formula & system & method & remark & result \\
\hline
hydroxylated (0001) slab of hexagonal La$_{2}$O$_{3}$ (OH coverage: 10.0 nm⁻²) & Cl atom (in ClF, which has no bond to the surface; bonded to F; accepting an H bond from O) of reacted ClF3 (split into ClF2 (on La) and F (on La)), adsorbed at an areal density of 0.83/nm² & r2SCAN ΔSCF on r2SCAN+rVV10 geometries & not checked against measurements; one of several forms of this termination; the surface is metastable, as it has a lower form; other products may be lower; a little less sure, as it converged slowly & core-level Cl 2p3/2 binding-energy shift (relative to Cl bonded to 3 F in gaseous ClF3) -7.95 eV; final-state (screening) part of the Cl 2p3/2 shift (relative to Cl bonded to 3 F in gaseous ClF3) -1.68 eV \\
cassiterite (tin dioxide) & point defect Cu$_\text{Sn}$, total magnetization (μB): 4 for q = +1, 3 for q = 0, metastable minimum for q = 0 & DD-r2SCAN & the spin is unsure & mass-weighted displacement ΔQ between the charge states (+1/0) 3.14 amu^½ Å; largest displacement of an atom between the charge states (+1/0) 0.18 Å \\
P-doped wurtzite Al$_{0.75}$Sc$_{0.25}$N (2.08% anion substitution) & 0 GPa, one Al$_{36}$Sc$_{12}$PN$_{47}$ quasirandom supercell, lowest of the unconstrained ferroelectric switching paths found, 48 formula units & HSE06 on r2SCAN+rVV10 geometries & not checked against measurements & switching barrier 64.5 meV per formula unit \\
Zr(N(CH3)2)3Cp adsorbed on Si-terminated ZrSi2(021) (axes c < a < b) & - & optB88-vdW//rev-vdW-DF2 & the same calculation in rev-vdW-DF2 missed its lab check & formation energy (against Zr(N(CH3)2)3Cp(g)) -1.50 eV; formation energy (against Zr(s), CH4(g), NH3(g) and H2(g)) 7.31 eV \\
a 5-layer stack of MoS2 in AbA BcB CbC BaB AcA stacking & sites lettered from the bottom, anions in capitals & rev-vdW-DF2 & not checked against measurements; this method probably binds layers somewhat too strongly & interlayer binding energy (per interface) 22.69 meV/Å² \\
amorphous In-Ga oxide (In:Ga = 1:1) & O atom (bonded to 2 In and 2 Ga at 1.95 to 2.28 Å), defect-free, quenched sample 5 & LAK on r2SCAN geometries & such values missed their lab check; a learned potential made the glass & quadrupole coupling C_Q of ¹⁷O 1.84 MHz \\
As_Ga centre near the interface of HfO$_{2}$-capped GaAs(110) & GaAs side of interface 2 (lower (110) face, against HfO$_{2}$), 1.1 Å deep, coordinated by 3 As + 1 O & r²SCAN & one site in one model; the same calculation in HSE06 missed its lab check & effective correlation energy U (charge +1) -0.22 eV \\
an In dangling bond (backed by two As and one O) near the interface of Al2O3 on In-terminated InAs(001) & 0.7 Å into the InAs from interface 2, the lower cation-terminated (001) face of InAs against Al2O3, total charge +1, reaction: In-H + H in a bond of the channel → bare In + H2 & HSE06 + transition-state theory with a kT/h prefactor & one path at one site in one model; not checked against measurements & log10 of the zero-point-corrected forward rate per second (at 125 °C) 5.2; log10 of the zero-point-corrected forward rate per second (at 400 °C) 8.6; log10 of the zero-point-corrected reverse rate per second (at 125 °C) -4.2; log10 of the zero-point-corrected reverse rate per second (at 400 °C) 3.0 \\